Simulation summary

Formula & Space group & Case & Method & Result \\
\hline
SnS$_{2}$ & #227 & uniaxially strained by -1.2% along [001] & LDA & volume 22.2 Å³ per atom \\
TiRuNiAl & #216 & - & r²SCAN+SOC & density of states within about 0.2 eV of the Fermi level 0.713 states/eV per atom \\
RuO$_{4}$ & #121 & under an applied pressure of 3 GPa & rVV10 & volume 13.4 Å³ per atom \\
ordered NbAs$_{0.5}$P$_{0.5}$ & #7 & +3.6% [100]/[010] shear strain & r2SCAN & energy relative to the unstrained cell 5.896 meV/atom; shear stress 2.986 GPa \\
AuPdIn & #12 & - & r2SCAN & volume 17.6 Å³ per atom \\
Rb$_{2}$YScS$_{4}$ & #10 & - & LDA & formation energy -1.95 eV per atom \\
ordered Cd$_{0.75}$Hg$_{0.25}$Se & #215 & - & HSE06 & volume 29.2 Å³ per atom \\
RhNiCuAl$_{3}$ & #99 & - & HSE06 & computed band gap 0.00 eV \\